beta-Si3N4 (space group P63/m), Si on N's site, charge +2, spin 1/2, on the N site with 3 Si at a mean 1.73 Å, about C1 symmetry, nucleus: N with 3 Si at 1.70 to 1.76 Å, 2.76 Å from the atom with the most spin by HSE06 => isotropic part of the nitrogen-14 hyperfine tensor 16.8 MHz, b(¹⁴N) in A∥ = a + 2b 6.18 MHz, CQ(¹⁴N) -1.75 MHz, quadrupolar asymmetry parameter ηQ 0.18, Voronoi spin population of the atom 0.111 electrons, atomic s spin population ρs (PAW sphere) 0.007 electrons